## La3Pb (Pm-3m)
r²SCAN+rVV10 results
mean atomic volume: 32.1 Å3/atom

## Lu3Sc2Ge3 (P63/mcm)
DFT-PBEsol results
mean atomic volume: 21.0 Å3/atom

## NaLaAl4Si4 (sodium lanthanum aluminum silicide) (P-3m1)
DFT-r2SCAN results
mean atomic volume: 21.6 Å3/atom

## Ir2PtInSn2 intermetallic (Amm2)
DFT-r2SCAN results
mean atomic volume: 20.0 Å3/atom